Calculated properties

We ran r²SCAN on Cu diffusion along the coincidence interface of Ru(0001) with Ti(0001) (coincidence lattice with 16:13 surface cells, θ = 13.9°, ε(Ti) = 2.2%, 2.2%) (remark: this method missed its lab check; an idealized interface) and found that its ΔE$_{sub}$ of Cu relative to the most stable Cu state there is 0.00 eV.